## pristine (100) face of ZrN, ordered monolayer of the thiol C10H5F17S (R-SH → RS* + ½ H2, R = 1H,1H,2H,2H-perfluorodecyl), 3.82 molecules per square nanometre, with 2 in the computational cell
BEEF-vdW on rev-vdW-DF2 geometries results
remark: this kind of calculation missed its lab check; such changes were mostly too negative
work function change upon coating: 2.69 eV

## heterostructure of Al₂O₃ on 4H-SiC with (0001) substrate orientation, O atom (bonded to 1 C at 1.44 Å and 1 Al at 1.74 Å with an angle of 139°; 2.5 Å from the defect's centre; 0.5 Å into the amorphous Al2O3 from the interface at the C face (000-1) of 4H-SiC) at an O vacancy (charge -2; 1.8 Å into the amorphous Al2O3 from the interface at the C face (000-1) of 4H-SiC) in a stack
PBEsol ΔSCF on HSE06 geometries results
remark: atoms' shifts narrowly missed their lab check; one small model of the interface
O 1s core-level shift (CLS) referenced to the same atom in the defect-free cell: -0.71 eV
O 1s core-level shift in the initial-state approximation, with respect to the same atom in the absence of the defect: -0.61 eV
O 1s chemical shift due to final-state effects, relative to the same atom in the defect-free system: -0.10 eV

## aqueous conversion of [Hf(H3SiO4)(OH)2(H2O)3]⁺ (distorted octahedral, singlet, ligand bound by 1 O, protonated at O ×3) to [Hf(H3SiO4)(OH)2(H2O)4]⁺ (pentagonal bipyramidal, singlet, ligand bound by 1 O, protonated at O ×3), balanced by liquid water; ligand, in any protonation state: silicate
ωB97M-V/SMD//B3LYP-D4 with no outer waters results
remark: not checked against measurements
standard Gibbs energy difference (products − reactants) at 25 °C: 18.7 kJ mol⁻¹

## a-InGaZnO (In:Ga:Zn = 2:3:1), In atom (with a share of the trapped electrons; neighbours O at 2.05, 2.13 and 2.18 Å; nearest metal Ga at 2.58 Å; 2.48 Å from the defect) at an O vacancy holding one H (charge -1; as H on metal; the missing O was bonded to 3 In; nearest metals In at 1.8 Å, In at 2.3 Å, In at 2.5 Å, Zn at 2.9 Å and Ga at 3.0 Å)
LAK on r2SCAN geometries results
remark: such values missed their lab check, which had only other elements; a learned potential made the glass; metals trap two of the electrons, and in HSE06 such forms are almost never as stable as charge +1
¹¹⁵In quadrupole coupling C_Q (eQV_zz/h): -367 MHz
asymmetry parameter of the nuclear quadrupole interaction: 0.46

## 4H-SiC (P63mc), Si on C's site next to interstitial F, 4H polytype, charge +1, on the C site with 4 Si at 1.89 Å, atom: F with 2 Si at 1.64 to 1.67 Å, part of the defect
PBEsol ΔSCF on r2SCAN geometries results
remark: such values missed their lab check, which had only other elements
ΔEB(F 1s) relative to F_C (q = +1): 0.45 eV

## gaseous PtCl2(PMe3), name: dichloro(trimethylphosphine)platinum
G0W0@ωB97X-D3(BJ)//ωB97X-D3(BJ) results
remark: not checked against measurements
IE of occupied level 7, numbered from the top with degenerate levels merged: 11.0 eV
IE of occupied level 8, numbered from the top with degenerate levels merged: 11.7 eV
IE of occupied level 9, numbered from the top with degenerate levels merged: 12.1 eV
IE of occupied level 10, numbered from the top with degenerate levels merged: 12.9 eV
IE of occupied level 11, numbered from the top with degenerate levels merged: 13.3 eV
IE of occupied level 12, numbered from the top with degenerate levels merged: 13.4 eV

## glassy Al₃O₃N, reaction Al-N + H2 → Al-H + H-N of one molecule with one Al-N bond, product, representative 1.97 Å bond, attacked Al with 3 O + 2 N neighbours, leaving N with 4 Al neighbours at 88°, 98° and 124° to the bond
r2SCAN+rVV10 results
remark: a learned potential made the glass; other bonds change too
distance between the attacked Al and the leaving N: 2.71 Å
separation between the Al under attack and the incoming molecule's attacking H: 1.64 Å
r(attacking H···transferred H): 2.01 Å
distance between the leaving-group nitrogen and the transferring hydrogen: 1.03 Å

## bare Mo(110) surface, O atom (bonded to C and Ti, and to Mo of the surface; one of 4 alike) of intact adsorbed Ti(OMe)4, surface concentration Γ = 0.89 nm⁻²
PBEsol ΔSCF on r2SCAN+rVV10 geometries results
remark: not checked against measurements
core-level O 1s binding-energy shift (relative to O bonded to C and Ti in gaseous Ti(OMe)4, after adding the adsorbate-free surface's work function): -0.59 eV

## reaction Co(Cp)* → Co(cyclo[CCHCHCHCH])* + H* on Co(0001)
harmonic transition-state theory on r2SCAN+rVV10//rev-vdW-DF2 results
remark: the same calculation in rev-vdW-DF2 missed its lab check on barriers; an adsorbate's ring lies on the surface, and has nearly left its metal
log₁₀(k_−1/s⁻¹), reverse step, per site with θ = 1 for each reacting adsorbate, T = 300 °C: 6.3

## layered hexagonal (held flat) GaN with Ca on 8.33% of the cation sites and Si on 8.33% of the cation sites, clamped to the wurtzite phase's (0001) plane at +2% biaxial strain, one quasi-random Ga40Ca4Si4N48 cell
r2SCAN+rVV10 results
remark: not checked against measurements
film energy relative to the wurtzite-type film: 447.4 meV per formula unit

## a-InGaZnO (In:Ga:Zn = 10:1:1), O atom (bonded to 3 In and 1 Zn at 2.03 to 2.21 Å), quenched sample no. 7, free of defects
HSE06 on r2SCAN geometries results
remark: such values missed their lab check; a learned potential made the glass
¹⁷O C_Q: 2.26 MHz

## wurtzite AlN (P63mc), Mg on Al's site next to Zr on Al's site, charge -1, spin 1/2, about Cs symmetry, nucleus: Al with 4 N at 1.86 to 1.91 Å, 3.3 Å from the atom with the most spin, mean of 2 alike
DFT-HSE06 results
remark: the isotropic part lacks core polarization
principal ²⁷Al hyperfine coupling of smallest magnitude: 9.68 MHz
aluminum-27 A-tensor principal value ranked second by magnitude: 10.6 MHz
principal ²⁷Al hyperfine coupling of largest magnitude: 13.7 MHz

## reaction Al(C2H5)3* → Al(C2H5)2* + C2H5* on Al/Ni-terminated NiAl(110) precovered with 3.0 (EtCp) per nm², surface cell area 1.64 nm²
optB88-vdW//rev-vdW-DF2 results
remark: the same calculation in rev-vdW-DF2 missed its lab check on clean surfaces' barriers
apparent activation energy relative to the gas-phase reactant: 0.05 eV

## an O vacancy near the interface of orthorhombic Hf0.5Zr0.5O2(100) on amorphous Al2O3, 5.1 Å into the amorphous Al2O3 from interface 1, at a site bonded to 3 Al
DFT-r2SCAN results
remark: one site in one model; a metastable level in HSE06; the same calculation in HSE06 missed its lab check
defect charge transition energy (+1/0) above the valence band edge of orthorhombic Hf₀.₅Zr₀.₅O₂: 3.50 eV

## Ir(111) with fcc-site O at one-quarter-monolayer coverage in a (2×2) arrangement, band of the umbrella of CH3 bonded to Pt (the lower in wavenumber of 2 such; 2 modes per cell) at the reacting site after the step Pt(MeCp)Me3 → C9H15Pt* + H* (Pt(MeCp)Me3 dissociates at a C-H bond of the ring's methyl), cell area 1.0 nm²
r2SCAN+rVV10 results
remark: such values missed their lab check in r2SCAN+rVV10; the product may have lower forms
harmonic band position averaged over modes with intensities as weights: 1236 cm-1
ν̃_harm with H replaced by ²H: 948 cm-1

## gallium phosphide, Rh_Ga center, spin-polarized, total moment 2 μB at charge state 0 and 3 μB at charge state -1, not the lowest-energy structure but a metastable one at charge state 0
DFT-HSE06 results
(0/-) charge transition level above the VBM: 0.93 eV
(0/-) charge transition level below the CBM: 1.33 eV

## near-interface V_Ga, fully strained (pseudomorphic) Al₀.₂₅Ga₀.₇₅N on GaN(0001), GaN side of interface 1, the Ga-face (0001) of GaN facing Al₀.₂₅Ga₀.₇₅N, 1.0 Å in, 4 N neighbours
DFT-HSE06 results
remark: one site in one model; the defect moves or rebonds away from this site
spin-only total magnetic moment of the supercell, charge state +3: 0.00 μ_B
minimum nitrogen–nitrogen separation across the vacancy in the +3 charge state: 1.53 Å

## MoF₆ on the Si-terminated (110) surface of Mo₃Si precovered with 14.8 H/nm², surface cell area 1.35 nm²
rev-vdW-DF2 results
q_ads (Bader): -1.34 e
work function shift upon adsorption: 0.61 eV
highest harmonic wavenumber of the adsorbate: 675 cm-1

## Pca2₁ ZrO₂ with 6.25% Ga on cation sites, compensated by vacancies on 1.56% of O sites, (111) film with εxx = εyy = +2% in the film plane, one Zr₃₀Ga₂O₆₃ SQS supercell, homogeneous reversal via space group Pbcm, O atoms traversing the cation planes
r2SCAN+rVV10 results
remark: this method missed its lab check; real films switch at far lower fields
ideal coercive field from the steepest point of the switching energy profile, forward: 13.5 MV/cm
intrinsic Ec from the steepest slope of the path (backward): 14.7 MV/cm

## ordered Hf₀.₅Zr₀.₅O₂ (Pc, monoclinic), Sr_Hf-Hᵢ complex, polar orthorhombic phase, Hf and Zr in alternate (001) planes, charge -1, atom: Sr with 8 O at 2.26 to 3.07 Å, part of the defect
HSE06 ΔSCF on r2SCAN geometries results
remark: such values missed their lab check, which had only other elements
ΔEB(Sr 3d) relative to Sr_Hf (q = -2): 0.24 eV

## extra O atom at an interstitial site near the amorphous HfO₂/amorphous InGa₃Zn₂O₈ interface, 0.3 Å into amorphous InGa₃Zn₂O₈ from interface 1, bonded to 1 O + 2 Zn at charge +1 and to 2 Hf + 2 Zn at charge -2
DFT-r2SCAN results
remark: one site in one model; shallow levels aren't counted; includes a wider rearrangement of the stack
preferred charge state for a Fermi level at the valence band top of amorphous InGa₃Zn₂O₈: 1 e
stable charge state with the Fermi level at the conduction band minimum of a-InGa₃Zn₂O₈: -2 e

## IGZO (P2/m, monoclinic), Ir_Ga center, Ga and Zn ordered in rows, charge 0, spin 1, about Cs symmetry, nucleus: In with 6 O at 2.15 to 2.23 Å, 3.65 Å from the atom with the most spin, mean of 2 alike
DD-PBE0 on HSE06 geometries results
remark: the isotropic part lacks core polarization
A_iso(¹¹⁵In): 2.76 MHz
anisotropic ¹¹⁵In hyperfine interaction constant b (A∥ = a + 2b): 0.48 MHz

## OH-terminated m-ZrO₂(1̄11) (4.5 bridging OH nm⁻²), N atom (in C4H13HfN2O; bonded to 2 C and Hf, and to Zr of the surface) of the adsorbed product of the step O-Hf(NMe2)3* + H2O → O-Hf(NMe2)2(OH)* + HNMe2 (earlier: Hf(NMe2)4 binds at O-H and loses NMe2 as HNMe2), surface concentration Γ = 0.75 nm⁻²
r2SCAN ΔSCF on r2SCAN+rVV10 geometries results
remark: not checked against measurements; the product may have lower forms
shift of the nitrogen 1s binding energy from that of nitrogen bonded to 2 C and one Hf in tetrakis(dimethylamino)hafnium vapour: -0.31 eV
N 1s BE shift due to initial-state effects, relative to N with bonds to 2 C and Hf in Hf(NMe2)4 vapor: 0.74 eV
final-state contribution to the N 1s binding energy shift relative to N bonded to 2 C and Hf in gas-phase Hf(NMe2)4: -1.05 eV

## aqueous germanium–germanium bond oxidation in the Ge(GeH₃)₂(OH)–GeH₃ cluster model of Ge with ClO⁻ as the oxidant, 3 extra explicit waters, c(etchant) = 1 mol/L, oxidation in one step
ωB97M-V/SMD//B3LYP-D4 results
remark: this method missed its lab check; only the oxidant's O transfer was searched, and its Cl transfer may be much faster; ωB97M-V's barriers for Ge and SiGe are far above those from measured etch rates
Gibbs free energy barrier at 25 °C (largest rise from the reactants or any preceding minimum): 90.0 kJ mol⁻¹
log10 of the pseudo-first-order Eyring rate constant per bond in s⁻¹ at 25 °C and 1 mol/L etchant: -3.0
log10 k_Eyring (second order, per bond, k in L mol⁻¹ s⁻¹, dilute limit, 25 °C): -3.0

## bare Pnma-NiSi(010) (shortest cell edge along b), surface Ni atom (bonded to 4 Si, and to 2 C of the adsorbate; 0.1 Å above the adsorbate-free surface's top heavy atom) beside intact adsorbed Ru(EtCp)2, surface concentration Γ = 0.44 nm⁻²
PBEsol ΔSCF on r2SCAN+rVV10 geometries results
remark: its lab check passed, but had no case like this; the thin slab distorts; the surface is metastable, as it has a lower form; partly dissociated, with a bond stretched by over 18%
Ni 2p3/2 core-level shift with respect to the substrate line: -0.71 eV

## antiferrodistortive strontium titanate, Cu_Ti center, M_tot = 1 μ_B at q = +2, M_tot = 0 μ_B at q = +1
HISS results
remark: a lower electronic state was found; the carrier changes its orbital on the way; depends on the cell's size; may include a distortion of the host itself; such barriers missed their lab check, and real ones can be far lower
classical thermal barrier for electron capture from the 1D configuration-coordinate model, starting charge state +2: 0.55 eV
Marcus barrier for conduction-band electron capture by the +2 charge state: 0.64 eV
ΔEb for h⁺ capture (Marcus), initial charge state +1: 0.06 eV

## α-cristobalite SiO2(101) with 4.9 single silanols per nm², reaction Al-O-H* + TiCl4 → Al-O-TiCl3* + HCl (next cycle's ligand exchange; following O-H* + AlMe3 → O-AlMe2* + CH4 and then O-AlMe2* + H2O → O-AlMe(OH)* + CH4 and then O-AlMe(OH)* + H2O → O-Al(OH)2* + CH4; the grafted Al is bonded to one O and one OH of the surface), 1.63 nm² cell
r2SCAN+rVV10 results
remark: the starting surface has a lower form
E_HOMO (slab, vs. vacuum, before reaction): -7.56 eV
vacuum-aligned lowest empty level of the slab before the surface reaction: -1.39 eV
change in outward dipole moment per cell from the initial surface to the transition state: -0.31 e Å

## gallium nitride, Ca_Ga-Mn_Ga complex, charge -1, spin 2, about Cs symmetry, nucleus: Ga with 4 N at 1.91 to 1.97 Å, 3.22 Å from the atom with the most spin, mean of 2 alike
DD-PBE0 on HSE06 geometries results
spin-up minus spin-down electron count in the atom's Voronoi cell: 0.014 electrons

## β-ZrF₄(100) plus one ZrF₄ formula unit, reaction Zr* + 4 F* + 4 Htfac(g) → Zr(tfac)4(g) + 4 HF(g) (tfac = trifluoroacetylacetonate) at the added Zr atom (originally bonded to 6 F), 1.54 nm² surface cell
HSE06-D3(BJ)//r2SCAN+rVV10 results
remark: r2SCAN+rVV10 missed its lab check on which materials etch
ΔE_overall per atom removed: 1.50 eV

## wet-etch step in which HCl in water breaks the In-As bond of the InAs cluster model In(OH)₂(H₂O)-AsH₂, via initial addition of the incoming ligand to the metal, 1 M etchant as a preformed complex, 3 added explicit waters
DLPNO-CCSD(T)/CBS//B3LYP-D4 plus ωB97M-V/SMD solvation results
remark: this method missed its lab check; includes the metal's uptake of water; the metal may hold too few waters
G_rel of the first TS (In-Cl forming, In-O breaking) at 25 °C, referenced to the free reactants: -35.9 kJ mol⁻¹
free energy of intermediate 2, with the bond unbroken and a new non-aqua ligand on the metal centre, relative to the isolated reactants at 25 °C: -22.0 kJ mol⁻¹
ΔGPC relative to isolated reactants (T = 25 °C): -29.5 kJ mol⁻¹

## the aqueous cleavage of the Si-N bond of Si(NH2)3-NH2 (a cluster model of silicon nitride) by acid hydrolysis with H3O⁺, 4 further explicit waters, etchant at 1 mol/L, associative path
ωB97M-V/C-PCM//B3LYP-D4 results
remark: this method missed its lab check
ΔGPC relative to isolated reactants (T = 25 °C): -134.7 kJ mol⁻¹

## one He atom on free-standing graphene with a divacancy whose 4 rim atoms each carry one H
transition-state theory on rev-vdW-DF2 on r2SCAN+rVV10 geometries results
remark: not checked against measurements; rough, by a factor of ten or more; no tunnelling
decadic logarithm of the sheet penetration rate (s⁻¹ per opening, from free gas at 1 bar, 25 °C): -26.0
decadic logarithm of the sheet penetration rate (s⁻¹ per opening, from free gas at 1 bar, 400 °C): -7.8